Calculated properties

According to Boltzmann transport at a constant relaxation time (r²SCAN's bands fitted to HSE06's, with spin-orbit coupling), cinnabar cadmium(II) telluride (P3₂21) has a peak thermoelectric power factor (PF) for electrons at 600 K with a constant relaxation time of 10 fs of 3.1 μW/(cm K²), a (S²σ)_max for electron doping along the highest-PF axis (CRTA, τ = 10 fs, T = 600 K) of 3.4 μW/(cm K²), a maximum p-type power factor at 600 K (τ = 10 fs) of 18.5 μW/(cm K²), a doping-optimized p-type power factor along the most favorable axis at 600 K for a 10 fs scattering time of 33.0 μW/(cm K²), a hole conductivity effective mass at p = 10²¹ cm⁻³ and 600 K of 0.70 mₑ and a thermopower at 600 K for hole doping of 10²¹ cm⁻³ within the constant scattering time approximation of 40 uV/K.
At the Boltzmann transport at a constant relaxation time (r²SCAN's bands fitted to HSE06's, with spin-orbit coupling) level, cinnabar (mercury(II) sulfide) (P3₂21) shows a peak thermoelectric power factor (PF) for electrons at 600 K with a constant relaxation time of 10 fs of 9.2 μW/(cm K²), a (S²σ)_max for electron doping along the highest-PF axis (CRTA, τ = 10 fs, T = 600 K) of 11.4 μW/(cm K²), a maximum p-type power factor at 600 K (τ = 10 fs) of 30.1 μW/(cm K²), a doping-optimized p-type power factor along the most favorable axis at 600 K for a 10 fs scattering time of 38.2 μW/(cm K²), a hole conductivity effective mass at p = 10²¹ cm⁻³ and 600 K of 1.59 mₑ and a thermopower at 600 K for hole doping of 10²¹ cm⁻³ within the constant scattering time approximation of 127.8 uV/K.
According to Boltzmann transport at a constant relaxation time (r²SCAN's bands fitted to HSE06's, with spin-orbit coupling), Cs2Li2TiO4 (P-1) has a peak thermoelectric power factor (PF) for electrons at 600 K with a constant relaxation time of 10 fs of 8.3 μW/(cm K²), a (S²σ)_max for electron doping along the highest-PF axis (CRTA, τ = 10 fs, T = 600 K) of 12.6 μW/(cm K²), a maximum p-type power factor at 600 K (τ = 10 fs) of 11.2 μW/(cm K²), a doping-optimized p-type power factor along the most favorable axis at 600 K for a 10 fs scattering time of 19.0 μW/(cm K²), an electron transport effective mass at 600 K and a carrier density of 10²¹ cm⁻³ of 1.38 mₑ and a thermoelectric power for 10²¹ electrons/cm³ at 600 K assuming a constant relaxation time of -41.5 uV/K.